Within HSE06, a tantalum-on-hafnium substitution adjacent to a magnesium-on-hafnium substitution in ferroelectric orthorhombic HfO₂ (charge 0, spin 1/2, about C1 symmetry, nucleus: Ta with 7 O at 1.86 to 2.22 Å, part of the defect, 3.49 Å from the atom with the most spin) (remark: transition-metal guests' couplings missed their lab check; this charge is never the stable one; the electron may be partly the host's own; the isotropic part lacks core polarization; in a test radical the isotropic part was over 25% off the all-electron value) is found to have a ¹⁸¹Ta anisotropic hyperfine parameter b (A∥ = a + 2b) of 0.10 MHz.